Computed values

| formula | space group | theory | result |
|---|---|---|---|
| HoSbO₄ | P2₁/c | r²SCAN | dNN(Sb–O) 1.94 Å; dNN(Ho–O) 2.20 Å |
| BiPuCl₆ | R3̄ | r2SCAN+rVV10 | dNN(Bi–Cl) 2.72 Å; dNN(Pu–Cl) 2.72 Å |
| AgNb(PO4)2 | C2/m | r2SCAN with spin–orbit coupling | magnitude of the valence-band spin splitting 0.00 meV; spin-splitting parameter α of the valence band 0.00 eV Å; conduction band spin-splitting energy 0.00 meV; SOC-induced spin-splitting parameter α (conduction band) 0.00 eV Å |
| ordered Hg₀.₅Cd₀.₅I | R3m | r2SCAN+rVV10 shifted to the HSE06 gap | refractive index at 589 nm (E ⊥ c) 2.49; refractive index along the c axis at 589 nm 2.64 |